1. TiV6Mn2 [C2/m, monoclinic], (100)-oriented surface, 8.8 Å film: PBEsol surface energy 3.40 J/m²
2. Ru2CoNi2Al5 [P4mm, tetragonal], (110)-oriented surface, 8.3 Å film: MACE-MPA-0 (machine-learned potential) surface energy 1.92 J/m²
3. ZrPdSb [Pnma, orthorhombic], (001)-oriented surface, 4.0 Å film: r2SCAN+SOC (remark: doubtful: it includes the strain energy of another functional's geometry) surface energy 1.48 J/m²
4. Sc5Ru4In [P4/mmm, tetragonal], (110)-oriented surface, 4.5 Å film: PET-MAD-S 1.6 (machine-learned potential) surface energy 1.81 J/m²
5. Ti3Nb2Al2 [R-3m, rhombohedral], (0001)-oriented surface, 13.3 Å film: HSE06 (remark: doubtful: it includes the strain energy of another functional's geometry) surface energy 2.53 J/m²
6. ScZrTiAl [P4/nmm, tetragonal], (100)-oriented surface, 4.2 Å film: PBEsol surface energy 1.58 J/m²
7. MnCo5Ga4 [P4/mmm, tetragonal], (110)-oriented surface, 4.0 Å film: HSE06 (remark: doubtful: it includes the strain energy of another functional's geometry) surface energy 0.97 J/m²
8. CoZnSn [Ama2], (100) surface, 10.3 Å film: r²SCAN surface energy 1.20 J/m²